DFT results

According to DFT-LDA, MoRuSi [#187] has an average DOS within approximately ±0.4 eV of the Fermi level of 0.484 states/eV per atom.

At the DFT (PBEsol) level, Mg3ZnSe2S2 [#35] (periodic 1/1 multilayer) shows an E_form of -1.2 eV per atom.

At the AM05 level, ZrTiSe2S2 [#8] (periodic 1/1 multilayer) shows an average DOS within approximately ±0.4 eV of the Fermi level of 0.217 states/eV per atom.

According to SCAN, VMo2Si3C6 [P3m1] has an average DOS within approximately ±0.4 eV of the Fermi level of 0.419 states/eV per atom.